Computed values

Within SevenNet-0 (machine-learned potential), InMnRh$_2$ (space group P4/mmm) (ε$_{biax}$ = +1% in the (001) plane) (remark: without LO-TO splitting) is found to have a maximum zone-center phonon frequency (no LO-TO splitting) of 208 1/cm.
CmCl$_3$ (space group P6$_3$/m) (+2.4% shear deformation between [11$\bar{2}$0] and [1$\bar{1}$00]) was studied in r2SCAN meta-GGA (remark: without LO-TO splitting), where its maximum zone-center phonon frequency (no LO-TO splitting) equals 263 1/cm.
Within PET-OMat-S (machine-learned potential), MgIrSn2 (space group Cmcm) is found to have a frequency of the lowest Γ-point optical mode (negative values denote imaginary frequencies) of 73.45 1/cm.
Within r2SCAN meta-GGA, TiW$_2$ (space group P6$_3$/mmc) is found to have a ρ of 13.40 g cm⁻³, a mean nearest-neighbor separation of 2.743 Å, an a-axis length of 5.295 Å, a cell length c of 8.486 Å and an avg. 1NN shell distance (W site) of 2.827 Å.
Within HSE12s, Ag$_8$Al$_3$Ga$_3$ (space group Pm) (Pm ordering, 58% unlike pairs) (remark: doubtful: it includes the strain energy of another functional's geometry) is found to have an E − E(Pm order, 67% unlike pairs) of -1.237 meV per atom.
CuIr$_2$Zr$_2$ (space group C2/c) was studied in BLYP, where its electronic density of states near the Fermi level (within about 0.2 eV) equals 0.833 states/eV per atom.
Within N12, AlAs$_4$Ga$_5$Sb$_2$ (space group P3m1) (ε$_{biax}$ = +2.4% in the (0001) plane) is found to have a theoretical band gap E$_g$ of 0.00 eV.
Within DFT (PBEsol), BaCdSe$_4$Ti (space group P2$_1$/m) (ε$_{biax}$ = +2% in the (100) plane) (remark: doubtful) is found to have a CBM effective mass of 1.36 m0.